Simulation summary

tetragonal ordered Cd₀.₈Zn₀.₂O (I4), hole transport by r2SCAN + spin-orbit coupling (remark: The undoped crystal's own electrons and holes change the coefficient by 10 μV/K or more up to 10¹⁹ per cm³ at 300 K, up to 10²⁰ at 600 K and up to 10²⁰ at 900 K, and the second set's often at heavier doping and lower temperature too. Those values, of which some even have their sign reversed, hang on the gap, and on giving electrons and holes the same relaxation time. r2SCAN usually makes a gap too narrow. HSE06 gives these bands a gap of 1.05 eV) -> Seebeck coefficient α for a doping density of 1e+18/cm³ at 600 K -83 μV K⁻¹, Seebeck coefficient α for a doping density of 1e+19/cm³ at 600 K 19 μV K⁻¹, Seebeck coefficient α for a doping density of 1e+20/cm³ at 600 K 381 μV K⁻¹, Seebeck coefficient α for a doping density of 1e+21/cm³ at 600 K 237 μV K⁻¹
tetragonal Ba₅Au₂O₈ (I4/mmm), hole transport by HSE06 + spin-orbit coupling -> Seebeck coefficient α for a doping density of 1e+18/cm³ at 600 K 724 μV K⁻¹, Seebeck coefficient α for a doping density of 1e+19/cm³ at 600 K 526 μV K⁻¹, Seebeck coefficient α for a doping density of 1e+20/cm³ at 600 K 330 μV K⁻¹, Seebeck coefficient α for a doping density of 1e+21/cm³ at 600 K 152 μV K⁻¹
orthorhombic TlVO₃ (Pbcm), conduction electrons by r2SCAN + spin-orbit coupling (remark: The electrons are so heavy that they may hop rather than move in bands, which the calculation assumes) -> Seebeck coefficient α for a doping density of 1e+18/cm³ at 600 K -807 μV K⁻¹, Seebeck coefficient α for a doping density of 1e+19/cm³ at 600 K -609 μV K⁻¹, Seebeck coefficient α for a doping density of 1e+20/cm³ at 600 K -411 μV K⁻¹, Seebeck coefficient α for a doping density of 1e+21/cm³ at 600 K -214 μV K⁻¹
tetragonal ordered PtSe₀.₂₅S₀.₇₅ (P4̄m2), conduction electrons by r2SCAN + spin-orbit coupling (remark: The undoped crystal's own electrons and holes change the coefficient by 10 μV/K or more up to 10¹⁸ per cm³ at 600 K and up to 10¹⁹ at 900 K, and the second set's often at heavier doping and lower temperature too. Those values hang on the gap, and on giving electrons and holes the same relaxation time. r2SCAN usually makes a gap too narrow. HSE06 gives these bands a gap of 1.44 eV) -> Seebeck coefficient α for a doping density of 1e+18/cm³ at 600 K -324 μV K⁻¹, Seebeck coefficient α for a doping density of 1e+19/cm³ at 600 K -407 μV K⁻¹, Seebeck coefficient α for a doping density of 1e+20/cm³ at 600 K -224 μV K⁻¹, Seebeck coefficient α for a doping density of 1e+21/cm³ at 600 K -94 μV K⁻¹